Simulation summary

When O3-NaCrO2 [R-3m] is calculated with HSE (remark: not the ground state), the calculated widest gap near the Fermi level is 4.483 eV, the calculated gap between filled and empty levels is 4.483 eV and the largest spin moment on one atom is 2.891 μB. When a neutral P interstitial in SnP3 [R-3m] (32-atom cell) is calculated with RPBE+D3, the density of states within about 0.4 eV of the Fermi level is 0.254 states/eV per atom. We ran GGA-PBEsol on the (112̄0) face of TiP [P6₃/mmc, No. 194] (6.9 Å slab) and found that its work function is 4.40 eV. When the (100) surface of Ga2Al3Sb5 [C2] (4.8 Å film) is calculated with GGA-PBE, the calculated band gap is 0.00 eV. We ran PBEsol+D3(BJ) on a sheet of MgZnBr4 [C2/m] (3 layers) and found that its electron affinity is 3.78 eV. When the (100) surface of Ru2GeSi [P21] (14.3 Å film) is calculated with PET-OMAD-S (machine-learned potential), the surface energy is 2.05 J/m2. We ran GGA-PBE on a neutral Mn-on-Co antisite defect in Nb₂MnCoSb₂ [R3m, No. 160] (24-atom simulation cell, with respect to the elemental phases) and found that its formation energy is 1.10 eV. We ran GGA-PBEsol on the (112̄0) face of ordered Cd₀.₅Zn₀.₅Se [P3m1, No. 156] (8.4 Å slab) (remark: doubtful: it includes the strain energy of another functional's geometry) and found that its surface energy is 0.29 J/m2. When N substituting for O (next to 1 Nb, 1 Pb and 1 Sc) in ScPb2NbO6 [Amm2] (8.33% N) is calculated with BLYP, the net spin moment of the cell is 1 μB and the largest spin moment on one atom is 0.548 μB. We ran PET-OMat-S (machine-learned potential) on W5Au3 [Im-3m] (remark: doubtful: the cell is unstable against strain in DFT) and found that its elastic constant C11 is 173.8 GPa, its elastic constant C12 is 277.4 GPa and its elastic constant C44 is 161.5 GPa. We ran GGA-PBEsol on ordered InP₀.₅Sb₀.₅ [P4̄m2, No. 115] and found that its lattice constant a is 4.376 Å, its lattice constant c is 6.223 Å, its density is 5.328 g/cm³, its mean distance to the nearest neighbour is 2.642 Å and its mean distance from In to its 4 nearest neighbours is 2.688 Å. We ran GGA-PBE on the (001) face of TaW₂ [Fmmm, No. 69] (6.8 Å slab) and found that its density of states within about 0.2 eV of the Fermi level is 0.943 states/eV per atom.